AgCuAl2Se4 (I-42m), (100) surface, 5.6 Å film by HISS+SOC => theoretical minimum direct energy gap 1.976 eV
CuMoO4-III (P-1), Zn substituting for Cu, 1 in 4 by AM05 (remark: not the ground state; doubtful) => total spin moment m_s of the cell 0.002 Bohr magnetons, maximum local spin moment 0.003 Bohr magnetons
orthorhombic YSI (Pmmn, #59), free-standing 2D crystal, 2 ML by LDA => directional harmonic mean hole mass ⟨1/m_h*⟩⁻¹ 0.410 m_0
HfRhPdSn (F-43m), neutral Sn vacancy, 32-atom cell, from the pure elements by r2SCAN => defect formation enthalpy ΔH_f 2.0 eV
tetragonal BaTiO3 (P4mm), S substituting for O (next to 1 Ti), 8.33% S by evGW0@r²SCAN => theoretical largest gap near E_F 3.598 eV, theoretical HOMO-LUMO gap 3.598 eV [expt.: undoped BaTiO3 (tetragonal, P4mm): band gap = 3.2 eV]
monoclinic TiMo6Co (C2/m, #12), neutral Mo vacancy defect (Vac_Mo) (next to 1 Co, 10 Mo and 3 Ti), 24-atom cell, chemical potentials of the pure elements by HSE06 (remark: doubtful: it includes the strain energy of another functional's geometry) => defect formation enthalpy ΔH_f 3.8 eV
monoclinic La2PdGe2 (C2/m, #12) by PBEsol => enthalpy of formation -0.9 eV per atom
(11-20)-oriented rhombohedral Co3Al4 surface (R3m, #160), 5.4 Å thick film by PBEsol => average nearest-neighbour interatomic distance 2.412 angstrom, distance between the top and bottom atomic planes of the slab 4.495 angstrom, closest atom–atom distance 2.302 angstrom
Au3Ag2In (Pmmn), neutral Au-on-Ag antisite, 24-atom cell, from the pure elements by PET-OMat-S (machine-learned potential) => defect formation enthalpy ΔH_f -0.1 eV
rhombohedral Ag4Cu3 (R-3m, #166), neutral N in an interstitial position (N_i), 28-atom simulation cell by TM => density of states within about 0.4 eV of the Fermi energy 0.307 states/eV per atom
rhombohedral Cs4RbCuSb2 (R-3m, #166) by PET-OMat-S (machine-learned potential) => G_VRH 3.27 GPa, E_VRH 9.00 GPa, elastic tensor component C11 20.77 GPa, elastic tensor component C12 11.69 GPa, elastic tensor component C13 3.25 GPa, elastic tensor component C33 31.25 GPa
monoclinic SnGe3Si12 (Cm, #8), neutral Sn-on-Ge antisite defect (Sn_Ge) (site 3 of 3), 48-atom simulation cell by HSE06 => theoretical largest gap near E_F 0.427 eV, theoretical HOMO-LUMO gap 0.427 eV